ZnEt2 adsorbed on zinc-blende ZnS(110), with one H2S for each top Zn, a third of them split into SH and H, adsorbed without dissociation, 0.82/nm²
functional: r2SCAN+rVV10
slab deformation energy: 0.02 eV
distortion energy of the adsorbate, E_dist,ads: 0.05 eV
interaction energy between the distorted adsorbate and distorted surface: -0.81 eV
nonlocal dispersion contribution to the adsorption energy: -0.37 eV

SiH₃/monoclinic HfO₂(1̄11) adsorption system, bare surface, adsorbed without dissociation, 0.76/nm²
functional: r2SCAN+rVV10
slab deformation energy: 1.25 eV
distortion energy of the adsorbate, E_dist,ads: 0.02 eV
interaction energy between the distorted adsorbate and distorted surface: -2.79 eV
nonlocal dispersion contribution to the adsorption energy: -0.21 eV
zero-point energy change upon adsorption (ΔZPE): 0.15 eV
highest harmonic wavenumber of the adsorbate: 2232 1/cm

PDMAT precursor on a clean Al(111) surface, adsorbed without dissociation, 0.91/nm²
functional: r2SCAN+rVV10
slab deformation energy: 0.00 eV
distortion energy of the adsorbate, E_dist,ads: 0.02 eV
interaction energy between the distorted adsorbate and distorted surface: -0.80 eV
nonlocal dispersion contribution to the adsorption energy: -0.61 eV

CH4 adsorbed on Si(111), with one F on each top Si atom, coverage 0.87 per nm², intact
functional: r2SCAN+rVV10
remark: an idealized termination
slab deformation energy: 0.00 eV
distortion energy of the adsorbate, E_dist,ads: 0.00 eV
interaction energy between the distorted adsorbate and distorted surface: -0.09 eV
nonlocal dispersion contribution to the adsorption energy: -0.07 eV
zero-point energy change upon adsorption (ΔZPE): 0.02 eV
highest harmonic wavenumber of the adsorbate: 3148 1/cm

CF₄ on an initially clean (110) surface of InP, adsorbed without dissociation, 0.68/nm²
functional: r2SCAN+rVV10
slab deformation energy: 0.00 eV
distortion energy of the adsorbate, E_dist,ads: 0.01 eV
interaction energy between the distorted adsorbate and distorted surface: -0.26 eV
nonlocal dispersion contribution to the adsorption energy: -0.16 eV
zero-point energy change upon adsorption (ΔZPE): 0.01 eV
highest harmonic wavenumber of the adsorbate: 1258 1/cm

MeOH adsorbed on α-quartz SiO2(0001) with 9.7 F per nm², adsorbed without dissociation, 0.70/nm²
functional: r2SCAN+rVV10
slab deformation energy: 0.73 eV
distortion energy of the adsorbate, E_dist,ads: 0.02 eV
interaction energy between the distorted adsorbate and distorted surface: -1.23 eV
nonlocal dispersion contribution to the adsorption energy: -0.17 eV
zero-point energy change upon adsorption (ΔZPE): 0.10 eV
highest harmonic wavenumber of the adsorbate: 3728 1/cm

hexafluoroacetylacetone (enol) adsorbed on fluorinated monoclinic ZrO2(-111), with 18.0 F per nm², adsorbed without dissociation, 0.75/nm²
functional: r2SCAN+rVV10
remark: the surface is metastable, as it has a lower form; a bond of the surface opens
slab deformation energy: 1.24 eV
distortion energy of the adsorbate, E_dist,ads: 0.86 eV
interaction energy between the distorted adsorbate and distorted surface: -3.19 eV
nonlocal dispersion contribution to the adsorption energy: -0.29 eV

CF4 adsorbed on bare Pd(111), coverage 0.95 per nm², intact
functional: r2SCAN+rVV10
slab deformation energy: 0.00 eV
distortion energy of the adsorbate, E_dist,ads: 0.00 eV
interaction energy between the distorted adsorbate and distorted surface: -0.28 eV
nonlocal dispersion contribution to the adsorption energy: -0.20 eV
zero-point energy change upon adsorption (ΔZPE): 0.01 eV
highest harmonic wavenumber of the adsorbate: 1242 1/cm

GaMe3 adsorbed on fluorinated MgO(111), with 13.1 bridging F per nm², adsorbed without dissociation, 1.09/nm²
functional: r2SCAN+rVV10
slab deformation energy: 0.01 eV
distortion energy of the adsorbate, E_dist,ads: 0.02 eV
interaction energy between the distorted adsorbate and distorted surface: -0.45 eV
nonlocal dispersion contribution to the adsorption energy: -0.28 eV

N₂ adsorbed on Ge(100)-(2×1) with one OH and one H per dimer, all OH on the same side of the row, adsorbed without dissociation, 0.78/nm²
functional: r2SCAN+rVV10
slab deformation energy: 0.01 eV
distortion energy of the adsorbate, E_dist,ads: 0.00 eV
interaction energy between the distorted adsorbate and distorted surface: -0.16 eV
nonlocal dispersion contribution to the adsorption energy: -0.08 eV
zero-point energy change upon adsorption (ΔZPE): 0.02 eV
highest harmonic wavenumber of the adsorbate: 2431 1/cm

AlMe2(OiPr) adsorbed on bare θ-TaN(0001), ending in Ta, adsorbed without dissociation, 1.12/nm²
functional: r2SCAN+rVV10
remark: the surface is metastable, as it has a lower form; at best metastable, as a reacted form is lower in r2SCAN+rVV10
slab deformation energy: 0.25 eV
distortion energy of the adsorbate, E_dist,ads: 1.59 eV
interaction energy between the distorted adsorbate and distorted surface: -5.21 eV
nonlocal dispersion contribution to the adsorption energy: -0.72 eV

SiF₄ adsorbate on a bare hexagonal La₂O₃(0001) slab, adsorbed without dissociation, 0.83/nm²
functional: r2SCAN+rVV10
slab deformation energy: 0.96 eV
distortion energy of the adsorbate, E_dist,ads: 3.60 eV
interaction energy between the distorted adsorbate and distorted surface: -6.53 eV
nonlocal dispersion contribution to the adsorption energy: -0.29 eV
zero-point energy change upon adsorption (ΔZPE): 0.02 eV
highest harmonic wavenumber of the adsorbate: 968 1/cm